First-principles data

We ran HSE06 on Ti4CrAlN2(11-20) surface (P-6m2, No. 187) (5.9-Å-thick slab) (remark: doubtful) and found that its net magnetization is 0.17 Bohr magnetons per atom. We ran PBEsol on RbBiF6(11-20) surface (R-3, No. 148) (11.7-Å-thick slab) and found that its VBM depth below vacuum is 9.68 eV. When RuNi2Cu(11-20) surface (P-6m2, No. 187) (5.1-Å-thick slab) is calculated with HSE06, the mean density of states in a window of roughly ±0.2 eV centred on EF is 0.305 states/eV per atom, the spin polarization around the Fermi energy is 13.22 % and the largest local magnetic moment (spin contribution) is 1.865 μ_B. When a N substitutional on O (site 4 of 4) in Sc2TaNbO8 (C2, No. 5) (1/32 substitution) is calculated with HSE06, the lattice constant a is 6.792 Å, the cell parameter along the b axis is 10.62 Å, the lattice constant c is 4.930 Å, the mean shortest interatomic distance from the doping site is 1.953 Å and the relative variation of the volume per atom is 0.543 %. We ran MGGAC on InAl4Sb5 (Imm2, No. 44) and found that its calculated energy gap is 1.76 eV. When Ca3Co4Si4 (I-42m, No. 121) is calculated with r²SCAN, the lattice constant a is 7.084 Å and the lattice constant c is 7.085 Å. We ran BEEF-vdW on a Cl substitutional on S (site 2 of 3) in Hf3Sn2S3Se7 (P3m1, No. 156) (1/9 substitution) (remark: doubtful: it includes the strain energy of another functional's geometry) and found that its substitution energy E_sub is 0.10 eV. We ran HSE06 on a Ge substitutional on P in BaThP2O8 (C2/c, No. 15) (1/8 substitution) and found that its lattice constant a is 12.84 Å, its cell parameter along the b axis is 5.504 Å, its lattice constant c is 9.616 Å, its average nearest-neighbor distance at the 4-coordinate dopant site is 1.751 Å and its relative variation of the volume per atom is 1.387 %. We ran PBEsol on Ti2CoGa (P4/mmm, No. 123) and found that its formation enthalpy is -0.43 eV/atom. When CuInSTe(010) surface (Cc, No. 9) (12.4-Å-thick slab) is calculated with WC, the VBM depth below vacuum is 4.96 eV. We ran r2SCAN+rVV10 on the (010) surface of HPbOI (Pnma) (8.3 Å film) and found that its calculated minimum direct band gap is 3.312 eV. We ran optB88-vdW on Pt3Cu4(101) surface (I4/mmm, No. 139) (8.2-Å-thick slab) (remark: doubtful: it includes the strain energy of another functional's geometry) and found that its surface energy σ is 1.96 J/m^2. We ran PBEsol on Co3Ni (Pmmn, No. 59) and found that its lowest optical-branch frequency at the BZ center (negative for an imaginary mode) is 151.5 cm-1. When SrCaGe(10-10) surface (P-62m, No. 189) (13.9-Å-thick slab) is calculated with PBEsol, the E_vac − EF is 2.33 eV. We ran HSE06 on a (110) surface slab of TiIrO4 (approximately 9 Å in thickness, {100}-oriented with respect to the parent tetragonal axes) (remark: doubtful) and found that its calculated energy gap is 0.37 eV. When a Hf substitutional on Ca in CaScSe2 (P4/mmm, No. 123) (1/8 substitution) is calculated with r²SCAN, the lattice constant a is 4.003 Å, the lattice constant c is 5.634 Å, the average nearest-neighbor distance at the 6-coordinate dopant site is 2.746 Å and the relative variation of the volume per atom is -1.286 %. We ran PBEsol on KTlO(010) surface (C2/m, No. 12) (3.6-Å-thick slab) and found that its VBM depth below vacuum is 4.19 eV. When Sr3ZnPtO6 (R-3c, No. 167) is calculated with BLYP, the calculated widest DOS gap near the Fermi level EF is 2.690 eV and the calculated energy gap between occupied and unoccupied states is 2.690 eV. When Ta4Cr(100) surface (I4/m, No. 87) (3.6-Å-thick slab) is calculated with PBEsol, the surface energy σ is 2.94 J/m^2. When Sc3Pd2In4 (P3, No. 143) is calculated with HSE06, the mean density of states in a window of roughly ±0.4 eV centred on EF is 0.287 states/eV per atom. When CsRbSnI6 (F-43m, No. 216) is calculated with TPSSh, the calculated widest DOS gap near the Fermi level EF is 2.212 eV and the calculated energy gap between occupied and unoccupied states is 0.827 eV. When a (110) film of Cs2LiFeCl6 (about 14 Å thick, with Br for the outermost Cl) is calculated with r²SCAN, the largest local magnetic moment (spin contribution) is 4.044 μ_B. When a neutral Sb antisite on the Al site (next to 4 As) in Al6As5Sb (C222, No. 21) (pure-element reservoirs, 24-atom supercell) is calculated with SCAN+rVV10, the formation enthalpy is 2.82 eV. We ran HSE06 on Mg3Pt2PdGa3(10-10) surface (P-62m, No. 189) (18.1-Å-thick slab) and found that its E_vac − EF is 3.85 eV. When a nanosheet of Bi5SbS3Te6 (Cm, No. 8) (2-layer slab) is calculated with rVV10 (remark: doubtful: the gap is so narrow that the bands may be inverted), the electron effective mass m* is 0.12 m0. We ran LDA on the (11-20) surface of Ti3CoS6 (R-3) (5.7 Å film) (remark: doubtful: it includes the strain energy of another functional's geometry) and found that its surface energy σ is 1.03 J/m^2. We ran WC on LaCoNiGa5 (Imm2, No. 44) and found that its calculated energy gap is 0.00 eV. We ran HSE12 on Pd3Bi (Pmma, No. 51) and found that its calculated energy gap is 0.00 eV. We ran PBEsol on neutral interstitial Nb in Nb4InSiC2 (P-6m2, No. 187) (calculated in a cell of 32 atoms) and found that its mean density of states in a window of roughly ±0.4 eV centred on EF is 0.417 states/eV per atom. We ran r²SCAN on a W substitutional on Zr (site 1 of 2) in HfZr2TiN4 (P4mm, No. 99) (1/8 substitution) and found that its mean density of states in a window of roughly ±0.4 eV centred on EF is 0.360 states/eV per atom. When the (10-10) surface of YPd2Si (P63/mmc) (11.0 Å film) is calculated with SCAN+rVV10 (remark: doubtful: it includes the strain energy of another functional's geometry), the surface energy σ is 1.98 J/m^2. We ran r2SCAN+D3(BJ) on a Ni substitutional on Ta (site 2 of 2) in 6R-TaS2 (1/8 substitution) and found that its mean density of states in a window of roughly ±0.4 eV centred on EF is 0.387 states/eV per atom.